Simulation summary

When NbNi (space group P4/mmm) is calculated with r2SCAN, the mean density of states in a window of roughly ±0.2 eV centred on EF is 0.906 states/eV per atom and the mean magnitude of the group velocity on the Fermi surface is 4.561 10⁵ m/s. When Fe2Si (space group P-3m1) (+1% biaxial strain in the (0001) plane) is calculated with HSE06 (remark: doubtful: the cells may be in different spin or electronic states, so their differences needn't come from the stated change), the mean density of states in a window of roughly ±0.2 eV centred on EF is 0.355 states/eV per atom, the spin polarization P close to the Fermi level is -43.08 %, the maximum local spin moment is 3.059 Bohr magnetons, the total energy per atom referenced to zero strain is -4.366 meV per atom and the mean in-plane stress σ∥ (positive = tensile) is 1.542 GPa. When tantalum digermanide (space group P6₂22) (+2.25% shear strain between [0001] and [1-100]) is calculated with vdW-DF-C09, the mean density of states in a window of roughly ±0.2 eV centred on EF is 0.367 states/eV per atom, the total energy per atom referenced to zero strain is 2.704 meV per atom and the stress in shear is 2.344 GPa. We ran AM05 on TiTaMnPt (space group F-43m) and found that its mean density of states in a window of roughly ±0.2 eV centred on EF is 1.192 states/eV per atom and its mean magnitude of the group velocity on the Fermi surface is 3.123 10⁵ m/s. We ran r2SCAN on YRuAl (space group P-6m2) (on the lattice of YRuGa) and found that its mean density of states in a window of roughly ±0.2 eV centred on EF is 0.592 states/eV per atom, its mean magnitude of the group velocity on the Fermi surface is 5.099 10⁵ m/s, its direction-averaged Drude plasma frequency is 4.981 eV, its Drude plasma frequency for light polarized in the basal plane is 5.699 eV, its c-axis unscreened plasma energy is 3.077 eV and its directionally averaged resistivity–mean free path product is 11.46 10⁻¹⁶ Ω m². When ZrNbRu (space group I4mm) is calculated with HSE06, the mean density of states in a window of roughly ±0.2 eV centred on EF is 0.296 states/eV per atom, the mean magnitude of the group velocity on the Fermi surface is 7.473 10⁵ m/s, the VRH shear modulus G is 100.1 GPa, the VRH-averaged elastic modulus E is 256.1 GPa, the elastic stiffness constant C11 is 368.2 GPa and the elastic stiffness constant C12 is 102.3 GPa. We ran PBEsol on CaAg₂In (space group Fm-3m) and found that its mean density of states in a window of roughly ±0.2 eV centred on EF is 0.427 states/eV per atom, its mean magnitude of the group velocity on the Fermi surface is 8.046 10⁵ m/s, its direction-averaged Drude plasma frequency is 6.345 eV and its directionally averaged resistivity–mean free path product is 11.12 10⁻¹⁶ Ω m². When AuAg4Sn (space group C2/m) is calculated with LDA, the mean density of states in a window of roughly ±0.2 eV centred on EF is 0.278 states/eV per atom. We ran r2SCAN on Sc₂GeSb (space group R-3m) and found that its mean density of states in a window of roughly ±0.2 eV centred on EF is 0.531 states/eV per atom and its mean magnitude of the group velocity on the Fermi surface is 5.272 10⁵ m/s. We ran HSE06 on IrAgCu₃ (space group Cm) and found that its mean density of states in a window of roughly ±0.2 eV centred on EF is 0.355 states/eV per atom, its VRH shear modulus G is 62.82 GPa, its VRH-averaged elastic modulus E is 166.2 GPa, its Poisson's ratio (Voigt–Reuss–Hill average) is 0.323, its polycrystalline longitudinal sound velocity is 4.476 km/s and its aggregate shear-wave velocity VS is 2.289 km/s. When Ta₂MoN₃ (space group R32) is calculated with HSE12s, the mean density of states in a window of roughly ±0.2 eV centred on EF is 0.319 states/eV per atom. We ran TM on CaLaSi₂ (space group Amm2) and found that its mean density of states in a window of roughly ±0.2 eV centred on EF is 0.626 states/eV per atom and its mean magnitude of the group velocity on the Fermi surface is 3.044 10⁵ m/s. When TaRh₂ (space group Cmcm) is calculated with optPBE-vdW, the mean density of states in a window of roughly ±0.2 eV centred on EF is 0.832 states/eV per atom. We ran PBEsol on PtNiCuAl₃ (space group P3m1) and found that its mean density of states in a window of roughly ±0.2 eV centred on EF is 0.248 states/eV per atom, its VRH shear modulus G is 59.96 GPa, its VRH-averaged elastic modulus E is 160.7 GPa, its elastic stiffness constant C11 is 279.5 GPa, its elastic stiffness constant C12 is 124.7 GPa and its elastic stiffness constant C13 is 98.83 GPa. When ordered TaW₀.₅Mo₀.₅P₂ (space group P-6m2) is calculated with AM05, the mean density of states in a window of roughly ±0.2 eV centred on EF is 0.446 states/eV per atom. We ran vdW-DF-C09 on TaCuZn₂ (space group P4/mmm) and found that its mean density of states in a window of roughly ±0.2 eV centred on EF is 0.364 states/eV per atom and its mean magnitude of the group velocity on the Fermi surface is 6.876 10⁵ m/s. When Ir7Cu (space group Fm-3m) (on the lattice of Pt7Cu) is calculated with PBEsol (remark: doubtful), the mean density of states in a window of roughly ±0.2 eV centred on EF is 1.454 states/eV per atom. We ran r2SCAN+rVV10 on W₂SnS₄Se₂ (space group P3m1) and found that its mean density of states in a window of roughly ±0.2 eV centred on EF is 0.170 states/eV per atom. We ran HSE06 on Si3CSn2 (space group Imm2) (-0.75% biaxial strain in the (100) plane) and found that its mean density of states in a window of roughly ±0.2 eV centred on EF is 0.051 states/eV per atom, its total energy per atom referenced to zero strain is 1.457 meV per atom and its mean in-plane stress σ∥ (positive = tensile) is -1.571 GPa. We ran AM05 on Zr₂AlN₃ (space group Immm) and found that its mean density of states in a window of roughly ±0.2 eV centred on EF is 0.252 states/eV per atom. When ordered HgS₀.₂₅Se₀.₅Te₀.₂₅ (space group Cmmm) is calculated with HSE06, the mean density of states in a window of roughly ±0.2 eV centred on EF is 0.386 states/eV per atom. We ran r2SCAN on Zr₂PdAs₃ (space group P-4m2) and found that its mean density of states in a window of roughly ±0.2 eV centred on EF is 0.371 states/eV per atom. When AgIn (space group Amm2) is calculated with PBEsol+D3(BJ) (remark: doubtful), the mean density of states in a window of roughly ±0.2 eV centred on EF is 0.377 states/eV per atom. When ZrMoN (space group P4/nmm) (-0.5% uniaxial strain along [110]) is calculated with LDA, the mean density of states in a window of roughly ±0.2 eV centred on EF is 0.431 states/eV per atom. When Ag₂CuAl (space group P4mm) is calculated with PBEsol, the mean density of states in a window of roughly ±0.2 eV centred on EF is 0.258 states/eV per atom, the mean magnitude of the group velocity on the Fermi surface is 10.89 10⁵ m/s, the VRH shear modulus G is 36.64 GPa, the VRH-averaged elastic modulus E is 100.2 GPa, the elastic stiffness constant C11 is 146.1 GPa and the elastic stiffness constant C12 is 112.8 GPa. We ran HSE12s on HfPd₅ (space group Cmmm) and found that its mean density of states in a window of roughly ±0.2 eV centred on EF is 0.236 states/eV per atom. We ran PBEsol+SOC on GdAuZn₂Ga (space group I-4m2) and found that its mean density of states in a window of roughly ±0.2 eV centred on EF is 0.620 states/eV per atom, its maximum local spin moment is 6.771 Bohr magnetons and its highest atom-resolved orbital moment mL in absolute value is 0.082 Bohr magnetons. We ran r2SCAN on BaIn2Ga2 (space group I4/mmm) (+3.6% biaxial strain in the (110) plane) and found that its mean density of states in a window of roughly ±0.2 eV centred on EF is 0.265 states/eV per atom, its total energy per atom referenced to zero strain is 18.13 meV per atom and its mean in-plane stress σ∥ (positive = tensile) is 2.907 GPa. When Ta4Pt (space group Fmmm) is calculated with PBEsol, the mean density of states in a window of roughly ±0.2 eV centred on EF is 1.056 states/eV per atom, the VRH shear modulus G is 51.75 GPa, the VRH-averaged elastic modulus E is 144.2 GPa, the Poisson's ratio (Voigt–Reuss–Hill average) is 0.393, the polycrystalline longitudinal sound velocity is 4.056 km/s and the aggregate shear-wave velocity VS is 1.702 km/s. We ran r2SCAN+SOC on NbZn₂Al₃ (space group P4/mmm) and found that its mean density of states in a window of roughly ±0.2 eV centred on EF is 0.322 states/eV per atom. When ScCo₄Zn (space group F-43m) (+3% uniaxial strain along [111]) is calculated with PBEsol, the mean density of states in a window of roughly ±0.2 eV centred on EF is 1.256 states/eV per atom, the spin polarization P close to the Fermi level is -64.15 %, the maximum local spin moment is 1.292 Bohr magnetons, the total energy per atom referenced to zero strain is 5.722 meV per atom and the uniaxial stress σ (positive in tension) is 5.172 GPa. When AlTlBi₂ (space group I-42d) is calculated with HSE03, the mean density of states in a window of roughly ±0.2 eV centred on EF is 0.057 states/eV per atom.